With HSE, we obtain for WTiMo2C4 in Pmm2 (remark: doubtful: it includes the strain energy of another functional's geometry) an enthalpy of formation of -0.14 eV per atom.
Calculations on NbW2AlN4 in P3m1 with r2SCAN+SOC yield an enthalpy of formation of -0.62 eV per atom.
Calculations on ordered SbSe0.5S1.5 in Cm with r2SCAN+D3(BJ) yield an average nearest-neighbor distance for selenium atoms of 2.239 Å and an average nearest-neighbor distance for sulfur atoms of 2.375 Å.
With DFT-LDA, we obtain for yttrium sulfide in R-3 a calculated direct band gap of 2.433 eV. As measured, Y2S3 (monoclinic, P21/m) has a band gap of 2.58 eV.